{"compound": "AlMe2Cl adsorbed on GaN(10-10), with one F on each top Ga and one H on each top N", "system": "coverage 1.01 per nm², intact", "method": "r2SCAN+rVV10", "remark": "not checked against measurements; at best metastable, as a reacted form is lower in r2SCAN+rVV10", "adsorption energy with respect to 1/2 (AlMe2Cl)2(g) [eV]": -0.69}
{"compound": "one He atom on free-standing pristine hexagonal bilayer SiO2", "method": "HSE06-D3(BJ) on r2SCAN+rVV10 geometries", "remark": "r2SCAN+rVV10 missed its lab check on the few such cases measured", "energy of physisorption (negative if energetically favourable) [eV]": -0.026, "energy change from the free gas to the well inside the opening [eV]": -0.025}